[rev-vdW-DF2] Ti₂P (P6̄2m) (remark: not checked against measurements): heat of formation at 298 K from solid titanium and black phosphorus, with harmonic phonons = -1.101 eV/atom
[optB88-vdW//rev-vdW-DF2] ZrBr (zirconium monobromide) (R3̄m) (remark: not checked against measurements; its phonons are doubtful): enthalpy of formation at 298 K from solid Zr and Br₂ gas at 1 bar (harmonic approximation) = -1.229 eV/atom
[optB88-vdW//rev-vdW-DF2] PtBr₃ (platinum tribromide) (R3̄) (remark: not checked against measurements): enthalpy of formation at 298 K from solid Pt and Br₂ gas at 1 bar (harmonic approximation) = -0.523 eV/atom
[r2SCAN+rVV10//rev-vdW-DF2] MoZn7 (Fm-3m) (remark: not checked against measurements): ΔHf(298 K), harmonic approximation = -0.015 eV/atom
[rev-vdW-DF2] tetragonal hafnium dihydride (remark: not checked against measurements): enthalpy of formation at 298 K from solid Hf and H₂ gas at 1 bar (harmonic approximation) = -0.468 eV/atom
[r2SCAN+rVV10//rev-vdW-DF2] alpha-tungsten hexachloride (remark: not checked against measurements; has imaginary modes): enthalpy of formation at 298 K from solid W and Cl₂ gas at 1 bar (harmonic approximation) = -1.101 eV/atom
[r2SCAN+rVV10//rev-vdW-DF2] VCl₃ (vanadium(III) chloride) (R3̄) (remark: not checked against measurements; has imaginary modes; open d shells are described poorly without a U): enthalpy of formation at 298 K from solid V and Cl₂ gas at 1 bar (harmonic approximation) = -1.685 eV/atom
[rev-vdW-DF2] CrB-type nickel monoboride (remark: not checked against measurements): ΔHf(298 K), harmonic approximation = -0.250 eV/atom
[rev-vdW-DF2] V₃Al (Pm3̄n) (remark: has imaginary modes): ΔHf(298 K), harmonic approximation = -0.123 eV/atom
[RPBE//rev-vdW-DF2] CoP3 (Im-3) (remark: not checked against measurements): heat of formation at 298 K from solid cobalt and black phosphorus, with harmonic phonons = -0.492 eV/atom
[rev-vdW-DF2] TiBr4 (Pa-3) (remark: not checked against measurements): enthalpy of formation at 298 K from solid Ti and Br₂ gas at 1 bar (harmonic approximation) = -1.431 eV/atom
[RPBE//rev-vdW-DF2] Magnéli phase Ti₅O₉ (remark: not checked against measurements; its phonons are doubtful; open d shells are described poorly without a U): enthalpy of formation at 298 K from solid Ti and O₂ gas at 1 bar (harmonic approximation) = -2.784 eV/atom
[optB88-vdW//rev-vdW-DF2] PdBr₂ (palladium(II) bromide) (C2/c) (remark: not checked against measurements; counts from a falsely ferromagnetic state of an element; has imaginary modes): enthalpy of formation at 298 K from solid Pd and Br₂ gas at 1 bar (harmonic approximation) = -0.543 eV/atom
[RPBE//rev-vdW-DF2] WI₂ (tungsten diiodide) (Cmce) (remark: not checked against measurements): enthalpy of formation at 298 K from solid W and I2 gas at 1 bar (harmonic approximation) = -0.181 eV/atom
[optB88-vdW//rev-vdW-DF2] T1-pentamolybdenum trisilicide: ΔHf(298 K), harmonic approximation = -0.302 eV/atom
[optB88-vdW//rev-vdW-DF2] Pd2Zn (Pnma) (remark: not checked against measurements; counts from a falsely ferromagnetic state of an element): ΔHf(298 K), harmonic approximation = -0.459 eV/atom
[r2SCAN+rVV10//rev-vdW-DF2] TaBr₅ (tantalum pentabromide) (Pnma) (remark: not checked against measurements): enthalpy of formation at 298 K from solid Ta and Br₂ gas at 1 bar (harmonic approximation) = -1.291 eV/atom
[optB88-vdW//rev-vdW-DF2] CuH (P63mc) (remark: not checked against measurements): enthalpy of formation at 298 K from solid Cu and H₂ gas at 1 bar (harmonic approximation) = 0.155 eV/atom
[RPBE//rev-vdW-DF2] Co₂B (dicobalt boride) (I4/mcm) (remark: not checked against measurements): ΔHf(298 K), harmonic approximation = -0.234 eV/atom
[rev-vdW-DF2] C54 titanium disilicide (Fddd): ΔHf(298 K), harmonic approximation = -0.539 eV/atom
[rev-vdW-DF2] NbF₅ (niobium pentafluoride) (C2/m) (remark: not checked against measurements; has imaginary modes): enthalpy of formation at 298 K from solid Nb and F₂ gas at 1 bar (harmonic approximation) = -3.160 eV/atom
[optB88-vdW//rev-vdW-DF2] Nb₄O₅ (P4₂/nmc) (remark: not checked against measurements; open d shells are described poorly without a U): enthalpy of formation at 298 K from solid Nb and O₂ gas at 1 bar (harmonic approximation) = -2.400 eV/atom
[optB88-vdW//rev-vdW-DF2] Pd₇P₃ (R3̄) (remark: not checked against measurements; counts from a falsely ferromagnetic state of an element): heat of formation at 298 K from solid palladium and black phosphorus, with harmonic phonons = -0.422 eV/atom
[optB88-vdW//rev-vdW-DF2] TaI₅ (tantalum pentaiodide) (Pnma) (remark: not checked against measurements): enthalpy of formation at 298 K from solid Ta and I2 gas at 1 bar (harmonic approximation) = -0.839 eV/atom
[r2SCAN+rVV10//rev-vdW-DF2] β1-NiZn (remark: not checked against measurements): ΔHf(298 K), harmonic approximation = -0.254 eV/atom
[r2SCAN+rVV10//rev-vdW-DF2] Sc₃P₂ (Pnma) (remark: not checked against measurements; counts from a magnetic state of an element, which rev-vdW-DF2 finds nonmagnetic): heat of formation at 298 K from solid scandium and black phosphorus, with harmonic phonons = -1.452 eV/atom
[optB88-vdW//rev-vdW-DF2] orthorhombic tungsten dioxide (remark: not checked against measurements): enthalpy of formation at 298 K from solid W and O₂ gas at 1 bar (harmonic approximation) = -2.163 eV/atom
[rev-vdW-DF2] B-Nb2O5 (C2/c) (remark: not checked against measurements; has imaginary modes): enthalpy of formation at 298 K from solid Nb and O₂ gas at 1 bar (harmonic approximation) = -2.786 eV/atom
[r2SCAN+rVV10//rev-vdW-DF2] triclinic WO3 (P-1) (remark: not checked against measurements; has imaginary modes): enthalpy of formation at 298 K from solid W and O₂ gas at 1 bar (harmonic approximation) = -2.317 eV/atom
[r2SCAN+rVV10//rev-vdW-DF2] Zr₂Al₃ (Fdd2): ΔHf(298 K), harmonic approximation = -0.580 eV/atom
[r2SCAN+rVV10//rev-vdW-DF2] RuC (P-6m2) (remark: not checked against measurements; has imaginary modes): ΔHf(298 K), harmonic approximation = 0.561 eV/atom
[rev-vdW-DF2] Ir₂Si (Pnma): ΔHf(298 K), harmonic approximation = -0.437 eV/atom